First-principles data

We ran DD-PBE0 on HSE06 geometries on a pair made of an aluminum-site vacancy and a nitrogen-site vacancy in wurtzite aluminium nitride [P63mc] (charge +3, spin 3/2, about Cs symmetry, nucleus: N with 4 Al at 1.89 Å, 2.88 Å from the atom with the most spin, mean of 2 alike) (remark: a state with opposed spins is lower; the ground state is unsure) and found that its isotropic hyperfine parameter A_iso of ¹⁴N is 1.24 MHz, its axial part b of the ¹⁴N hyperfine interaction (A∥ = a_iso + 2b) is 0.88 MHz, its ¹⁴N nuclear quadrupole coupling constant is 0.21 MHz and its spin-up minus spin-down electron count in the atom's Voronoi cell is 0.044 electrons.